First-principles data

With PBEsol, we obtain for tetragonal BaY2Ag3 (P4/mmm) a heat of formation of -0.29 eV/atom.